Simulation summary

Calculations on Mg5Rh6Sn (010) (Cmmm, #65) (19.7 Å film) with HSE06 (remark: doubtful: it includes the strain energy of another functional's geometry) yield a surface energy of 1.7 J/m². With r2SCAN+rVV10+SOC, we obtain for the (010) surface of AgF2 (Pbcn) (15.9 Å film) (remark: doubtful: it includes the strain energy of another functional's geometry) a surface energy of 1.0 J/m². With BEEF-vdW, we obtain for CaMgGe (001) (P4/nmm, #129) (14.6 Å film) (remark: doubtful: it includes the strain energy of another functional's geometry) a surface energy of 0.5 J/m². With PET-OMat-S (machine-learned potential), we obtain for CoCu3Sn6 (001) (P21/c, #14) (4.6 Å film) a surface energy of 0.7 J/m². With PBEsol, we obtain for the (110) surface of Ta2WMo3N4 (P4mm) (8.5 Å film) a surface energy of 2.3 J/m². Calculations on NaMn3O6 (100) (C2/m, #12) (9.4 Å film) with PBEsol yield a surface energy of 1.1 J/m². With MACE-MPA-0 (machine-learned potential), we obtain for V3Ru5 (100) (Pbam, #55) (7.8 Å film) a surface energy of 2.8 J/m². With r²SCAN, we obtain for Pt2NiCu3 (001) (I41/amd, #141) (11.0 Å film) a surface energy of 1.9 J/m².